Simulation summary

Sr₂Pt₄AgSb₃ [P-4m2], -1.5% uniaxial strain along [001]; GGA-PBEsol; strain energy 0.781 meV per atom; uniaxial stress (tension positive) -0.861 GPa
Rh₆CuNiAl₄ [I4/mmm], +2.4% biaxial strain in the (001) plane, other dimensions held; PET-OMat-S (machine-learned potential); strain energy 19.37 meV per atom; average in-plane stress (tensile positive) 9.186 GPa